Calculated properties

[r²SCAN, harmonic] MgZr(BO3)2 (R-3): lowest optical phonon frequency ω_opt(Γ) in r2SCAN (< 0 if imaginary) = 174 1/cm, r2SCAN frequency of the highest-lying Γ phonon before the LO-TO correction = 1236 1/cm, r2SCAN frequency of the softest cell-doubling mode (imaginary shown as negative) = 104 1/cm, wavenumber of the largest imaginary mode at the r²SCAN level (written as negative, 0 if absent) = 0 1/cm, phonon cutoff frequency from r2SCAN = 1396 1/cm, r²SCAN mean phonon frequency = 537 1/cm
[r²SCAN, harmonic] Sr5CaRu3H18 (P3m1): lowest optical phonon frequency ω_opt(Γ) in r2SCAN (< 0 if imaginary) = 70 1/cm, r2SCAN frequency of the highest-lying Γ phonon before the LO-TO correction = 1800 1/cm, r2SCAN frequency of the softest cell-doubling mode (imaginary shown as negative) = 38 1/cm, wavenumber of the largest imaginary mode at the r²SCAN level (written as negative, 0 if absent) = 0 1/cm, phonon cutoff frequency from r2SCAN = 1803 1/cm, r²SCAN mean phonon frequency = 749 1/cm